DFT results

DFT-LDA run on C4H11NO2 (space group P21/c), under 4.5 GPa finished: mean electron effective mass = 1.30 m_e